When lanthanum scandate (LaScO3) in No. 156 (P = 6 GPa) is calculated with DFT-PBEsol (remark: without LO-TO splitting), the maximum zone-center phonon frequency (no LO-TO splitting) is 591 cm⁻¹.

We ran DFT-PBE on B1 titanium monocarbide (P = 2.5 GPa) (remark: without LO-TO splitting) and found that its maximum zone-center phonon frequency (no LO-TO splitting) is 524 cm⁻¹.

When titanium mononitride (TiN) (uniaxial strain ∥ [111]: -1.2%) is calculated with MEAM (force field), the lowest zone-centre optic mode frequency (negative when imaginary) is 473.1 cm⁻¹.

We ran DFT (LDA) on AlN3Sc2 in No. 164 (remark: doubtful: the gap is so narrow that the bands may be inverted) and found that its m_h* (harmonic average over directions) is 0.431 m_0.